| Compound | Symmetry | Theory | Computed band gap E_g [eV] |
|---|---|---|---|
| Tl2Ba4O6(CO3) | Cm, No. 8 | r2SCAN | 1.90 |